DFT results

Formula; System; Method; Remark; Formation energy [eV]
Hf2ZrS6; neutral missing Hf atom in a sheet, 36-atom cell, from the pure elements; DFT-PBE; doubtful: it includes the strain energy of another functional's geometry; 9.3